DFT results

At the DFT (r2SCAN) level, a substitutional oxygen impurity at the nitrogen site (O_N) in Ti4SiN2 in Cmcm (1 in 12) shows an average DOS within approximately ±0.4 eV of the Fermi level of 0.502 states/eV per atom.